According to transition-state theory on r2SCAN+rVV10 (no better than guessing on published processes), the initial uptake of (cyclopentadienyl)tris(dimethylamido)hafnium after the inhibitor 2,2,6,6-tetramethyl-3,5-heptanedione (enol) (100 Pa; a layer with a one-molecule gap in each cell wherever it stays) on clean Cu(111) compared with amorphous SiO2 with an OH density of 4.1 nm⁻² (p_precursor = 10 Pa) (remark: this method missed its lab check on sticking probabilities; first steps on ideal surfaces, not a film's selectivity; one patch of a glass that a learned potential made; the slab has a lower form; this approach missed its lab check on selectivity; uptake on Cu(111) may be too high; uptake on SiO2 is rough) has a log10 of the uptake rate on Cu(111) over that on SiO2 (150 °C) of 0.0 and a log10 of the uptake rate on Cu(111) over that on SiO2 (250 °C) of 0.5.